Simulation summary

Crystal; Space group; Case; Theory; Remark; Surface energy [J/m²]
monoclinic Ga2 Ge2 O7; P21/c, #14; (010) surface, 14.6 Å film; r2SCAN+D3(BJ)-ATM; -; 1.16
tetragonal cesium bisulfide; I4/m, #87; (101) surface, 18.0 Å film; rMS-RPBEl; doubtful: it includes the strain energy of another functional's geometry; 0.08
tetragonal Al1 Cr1 Mn2; P4/mmm, #123; (110) surface, 8.0 Å film; DFT (PBEsol); doubtful; 2.70
monoclinic Cl1 O2 Sb1 Sr1; P21/m, #11; (010) surface, 8.3 Å film; HSE06 hybrid DFT; -; 0.38
orthorhombic Ba1 In2 Ir1; Cmcm, #63; (001) surface, 8.1 Å film; HSE03+SOC; doubtful: it includes the strain energy of another functional's geometry; 0.77
monoclinic C4 Ta1 W2 Zr1; P21/m, #11; (010) surface, 6.2 Å film; r2SCAN meta-GGA; -; 2.96
orthorhombic Co1 Fe1 Si1; Pnma, #62; (010) surface, 5.6 Å film; DFT-LDA; doubtful: it includes the strain energy of another functional's geometry; 2.90
MnFe3PtNi3; P4mm; (110) surface, 9.2 Å film; SevenNet-0 (machine-learned potential); -; 1.55